Computed values

According to PET-OMat-S (machine-learned potential), AgSbTe (space group #62) has a formation energy of -0.1 eV/atom.
At the r²SCAN level, intermetallic Lu2NiIrAl4 (space group #38) (superlattice with 1/1 periodicity) shows a formation energy of -0.8 eV/atom.
At the HSE level, intermetallic TaWRh4Ni2 (space group #38) (superlattice with 3/3 periodicity) shows a formation energy of -0.4 eV/atom.
According to GGA-PBEsol, HfAuGeSi (space group #129) has a formation energy of -0.4 eV/atom.
At the r²SCAN level, InSnCu2 (space group P-3m1) (4 + 4 superlattice) shows a formation energy of 0.0 eV/atom.
At the GGA-PBEsol level, barium magnesium oxide (BaMgO4) (space group #5) shows a formation energy of -1.7 eV/atom.
At the MACE-MPA-0 (machine-learned potential) level, intermetallic MgLaGa4 (space group #216) shows a formation energy of -0.3 eV/atom.
At the BEEF-vdW level, Sc4Os3Ru3Co2 (space group R-3m) (1 + 1 superlattice) (remark: doubtful: it includes the strain energy of another functional's geometry) shows a formation energy of -0.3 eV/atom.
According to r²SCAN, Sn6TeSe (space group #25) (superlattice with 2/2 periodicity) (remark: doubtful: differences from other cells or methods may come from unequal k-meshes, smearings or other settings) has a formation energy of -0.1 eV/atom.
According to r²SCAN, CaLaTeSe (space group #123) (superlattice with 1/1 periodicity) has a formation energy of -2.0 eV/atom.
According to DFT-LDA, intermetallic Au4Ni (space group #139) (remark: doubtful: it includes the strain energy of another functional's geometry) has a formation energy of 0.1 eV/atom.
At the r2SCAN+rVV10 level, molybdenum tungsten boride (MoWB4) (space group #160) (superlattice with 1/1 periodicity) (remark: doubtful: it includes the strain energy of another functional's geometry) shows a formation energy of -0.4 eV/atom.
According to r²SCAN, Zr6MnInBi (space group P-6) has a formation energy of -0.3 eV/atom.
According to PET-OMAD-S (machine-learned potential), calcium silver gold nitride (Ca4AgAuN2) (space group #38) (superlattice with 1/1 periodicity) has a formation energy of -0.8 eV/atom.
At the PET-OMat-S (machine-learned potential) level, intermetallic RuRhCo (space group #25) shows a formation energy of 0.1 eV/atom.
According to PET-OMAD-S (machine-learned potential), MgYCuP2 (space group P3m1) has a formation energy of -0.9 eV/atom.
According to HSE, SnSi4C (space group #8) (remark: doubtful: it includes the strain energy of another functional's geometry) has a formation energy of 0.3 eV/atom.
According to mBEEF, potassium gadolinium sulfide (KGdS2) (space group #166) (remark: doubtful: it includes the strain energy of another functional's geometry) has a formation energy of -2.1 eV/atom.
According to WC, ZrVPt4Ga2 (space group P-6m2) (1 + 1 superlattice) (remark: doubtful: it includes the strain energy of another functional's geometry) has a formation energy of -0.7 eV/atom.
At the HSE level, zirconium aluminum carbide (Zr3AlC) (space group #221) (remark: doubtful: it includes the strain energy of another functional's geometry) shows a formation energy of -0.6 eV/atom.
According to DFT-LDA, intermetallic Sc2Os3Co (space group #166) (remark: doubtful: it includes the strain energy of another functional's geometry) has a formation energy of -0.4 eV/atom.
At the PET-OMAD-S (machine-learned potential) level, Ta5Ru (space group C2/m) shows a formation energy of -0.2 eV/atom.
At the optB86b-vdW level, tantalum aluminum silicide (TaAlSi) (space group #31) (superlattice with 2/2 periodicity) (remark: doubtful: it includes the strain energy of another functional's geometry) shows a formation energy of -0.2 eV/atom.
According to HSE, titanium nickel germanide (TiNiGe) (space group #62) has a formation energy of -0.7 eV/atom.
At the r²SCAN level, MoWFe6 (space group C2/m) (2 + 2 superlattice) (remark: doubtful) shows a formation energy of 0.1 eV/atom.
According to DFT-LDA, tantalum molybdenum ruthenium silicide (TaMoRu2Si2) (space group #25) (superlattice with 2/2 periodicity) (remark: doubtful: it includes the strain energy of another functional's geometry) has a formation energy of -0.4 eV/atom.
At the MACE-MPA-0 (machine-learned potential) level, CrRu2Ga2 (space group I4/mmm) shows a formation energy of -0.1 eV/atom.
According to HSE, EuAgAs (space group P63/mmc) (remark: doubtful: it includes the strain energy of another functional's geometry) has a formation energy of -0.9 eV/atom.
At the PET-OMat-S (machine-learned potential) level, La2Pd2Cu (space group Cmmm) shows a formation energy of -0.6 eV/atom.
At the r²SCAN level, intermetallic La2NiPtCu4 (space group #6) (superlattice with 1/1 periodicity) shows a formation energy of -0.4 eV/atom.
At the PET-OMat-S (machine-learned potential) level, CaLaCu2Si2Ge2 (space group Amm2) (1 + 1 superlattice) shows a formation energy of -0.5 eV/atom.
According to GGA-PBEsol, Cs3RbK2As2 (space group P3m1) has a formation energy of -0.3 eV/atom.